## non-crystalline InGaZnO4 formed by cooling at 270 kelvin per picosecond, O atom (bonded to 2 Ga and 1 Zn at 1.81 to 1.97 Å), defect-free, quenched sample 8
HSE06 on r2SCAN geometries results
remark: such values missed their lab check; a learned potential made the glass
quadrupole coupling C_Q of ¹⁷O: 5.21 MHz